rhombohedral Bi8PdPt3 (R-3, No. 148); DFT-PBE; E_f -0.22 eV/atom
(110)-oriented rock salt TiC surface (Fm-3m, No. 225), 4.6 Å thick; MEAM (force field); surface energy γ 3.76 J/m^2; vs experiment: TiC (Fm-3m): mean surface energy 1.19 J/m² (face)
tetragonal GaAlIn10N12 (I-42m, No. 121); DFT-PBEsol; energy relative to the composition-weighted average of In5AlN6 and In5GaN6 in their P-4m2 forms 0.213 meV/atom
(10-10)-oriented 6H-ZnS surface, 7.5 Å thick; revPBE+D3; calculated bandgap energy 0.96 eV; vs experiment: bulk ZnS (6H, P63mc): band gap 3.84 eV
(11-20)-oriented rhombohedral MgPbSSe surface (R3m, No. 160), 4.0 Å thick; optB88-vdW; CBM depth below vacuum 3.04 eV
(100)-oriented tetragonal Pd2LaSb2 surface (P4/nmm, No. 129), 4.6 Å thick; DFT (LDA); workfunction 4.46 eV
(110)-oriented tetragonal AlCuNi surface (I4mm, No. 107), 12.3 Å thick; DFT-PBEsol; N(E) within ~0.2 eV of E_F 0.449 states/eV per atom
(100)-oriented orthorhombic Cu2SrO3 surface (Cmmm, No. 65), 8.0 Å thick; DFT-PBE; mean nearest-neighbour distance 2.000 angstrom; extent of the slab's atomic coordinates along the surface normal 6.189 angstrom; separation of the closest pair of atoms 1.881 angstrom